| crystal | space group | system | method | remark | mean electron effective mass [electron masses] |
|---|---|---|---|---|---|
| RbMnCl3 | P4/mbm | - | r²SCAN | not the ground state; doubtful | 1.23 |
| Cd4HgTe5 | Cm | - | PBEsol | - | 0.03 |
| ordered Cs0.5K0.5AlTe2 | C2 | - | PBEsol | - | 0.80 |
| CuAgMnSiS4 | I-4 | - | BEEF-vdW | doubtful | 3.71 |
| scheelite-type CaMoO4 | I41/a | - | r²SCAN | - | 2.73 |
| Hg2Zn2STe3 | Cm | - | r²SCAN | doubtful: the gap is so narrow that the bands may be inverted | 0.04 |
| WSTe | R3m | sheet, layer count 2 | rVV10 | doubtful | 0.47 |
| Pb2CdS3 | Immm | - | r²SCAN | doubtful | 0.21 |
| Sc2SiGeO7 | Imma | - | WC | doubtful | 2.81 |
| SnCl2 | C2/m | sheet, thickness 1 layer | rVV10 | - | 0.48 |
| Cd2GeSe4 | I-42m | - | r²SCAN | - | 0.19 |
| ordered Al2SiSe0.5S0.5 | I-4 | - | MS2 | - | 0.41 |